- AuK3O2 [Ibam]: DFT-r2SCAN atomic volume 20 Å3/atom
- Al2Be3ZnAg2Te8 [P-4]: HSE06 with spin-orbit coupling where it matters, at 300 K density of states effective mass of holes calculated with the HSE06 hybrid functional 0.69 mₑ
- Ta4SbSe2 [I4/mmm]: r2SCAN+D4 (remark: the magnetic order is undecided) net magnetic moment μ 0.0 Bohr magnetons per atom
- HgPbK2S4 [I-42m]: r2SCAN+rVV10 modulus of rigidity 16 GPa, E 40 GPa